We ran PBEsol on Al4GaP5 in I-4, No. 82 and found that its formation energy from the elements is -0.54 eV atom⁻¹.
We ran PBEsol on LaScAg2Cd2As4 in P3m1, No. 156 (on the lattice of LaScAg2Cd2P4) (remark: doubtful: the gap is so narrow that the bands may be inverted) and found that its electron effective mass is 0.35 mₑ.
When dhcp aluminium in P63/mmc, No. 194 (+2.25% biaxial strain in the (0001) plane, other dimensions held) is calculated with LDA (remark: without LO-TO splitting), the maximum zone-center phonon frequency (no LO-TO splitting) is 305 cm-1.
When Ga2TeSe4 in I4/m, No. 87 (+1% uniaxial strain along [001]) is calculated with CAM-B3LYP, the atomic volume is 29.1 Å^3/atom.
We ran HSE06 on Ga3Al3Sb2PAs3 in Cm, No. 8 (+3% uniaxial strain along [100]) and found that its maximum first-shell bond length around phosphorus is 2.434 angstrom and its mean ε_trans is -0.692 %.
We ran r²SCAN on W2Ta2C3 in C2/m, No. 12 and found that its mean W-site bond distance (CN = 4) is 2.151 angstrom.
We ran PBEsol on RbKH2I4 in I422 (+1.5% uniaxial strain along [100]) and found that its calculated min. direct gap is 3.779 eV.
We ran rVV10 on Ru2RhCo4Ni in P4/mmm, No. 123 (remark: doubtful) and found that its shear sound speed (polycrystalline) is 3.485 km/s and its Debye temperature from elastic wave velocities is 501.0 K.
We ran SevenNet-0 (machine-learned potential) on RbKMg2BiSb in Aem2 and found that its atomic volume is 35.6 Å^3/atom.
When HgTe in F-43m (-3% biaxial strain in the (110) plane) is calculated with LAK, the total energy per atom referenced to zero strain is 13.03 meV per atom and the mean in-plane normal stress in the tension-positive convention is -1.848 GPa.
When bismuth nickel oxide in R-3c, No. 167 is calculated with SCAN (remark: doubtful: it includes the strain energy of another functional's geometry), the formation energy from the elements is -1.12 eV atom⁻¹.
We ran MS-B86bl on Ag2InSbSe4 in Cmme, No. 67 (remark: doubtful: it includes the strain energy of another functional's geometry) and found that its formation energy from the elements is -0.16 eV atom⁻¹.
We ran SevenNet-l3i5 (machine-learned potential) on Ba2LaRuO6 in R-3, No. 148 (-1.6% uniaxial strain along [1-100]) and found that its total energy per atom referenced to zero strain is 0.008 meV per atom and its uniaxial stress (tension positive) is -0.376 GPa.
When Pt2NiSi3 in R3m, No. 160 (-1% biaxial strain in the (11-20) plane) is calculated with r²SCAN, the out-of-plane strain ε⊥ for the (11-20) orientation is 1.414 %.
In experiments on Ca2SnO4 (Pbam) at ambient pressure, the band gap is 5.05 eV. We ran HSE06 on Ca2SnO4 in I4/mmm (at 16 GPa) and found that its calculated VBM–CBM gap is 5.52 eV.
We ran PBEsol+DMFT on Zr3Ti3Sn2Pb in P-62m, No. 189 and found that its calculated VBM–CBM gap is 0.00 eV.